First-principles data

We ran DFT (r2SCAN) on VCo4Ga5 [P4/mmm] and found that its log moment slope with log volume is 3.34 and its hydrostatic bulk modulus is 156 GPa.